Simulation summary

Task: estimate the optB88-vdW//rev-vdW-DF2 result for the reaction Ru(tmm)(CO)3* + O* → Ru(CH2C(CH)CH2)(CO)3* + OH* on Ru(0001) precovered with 5.0 O per nm² (1.59 nm² cell, tmm: trimethylenemethane) (remark: the same calculation in rev-vdW-DF2 missed its lab check on clean surfaces' barriers; the clean surface's cell may differ in width).
Answer: change in apparent activation energy relative to the clean surface, both measured from the gas phase 1.27 eV

Task: estimate the rev-vdW-DF2 result for the dissociation of adsorbed SiH4 into adsorbed SiH3 and H on Br-precovered Mo(110) (6.2 Br atoms per nm²) (cell cross-section 1.12 nm^2) (remark: this method missed its lab check on clean surfaces' barriers; the clean surface's value is doubtful).
Answer: change in apparent activation energy relative to the clean surface, both measured from the gas phase 1.24 eV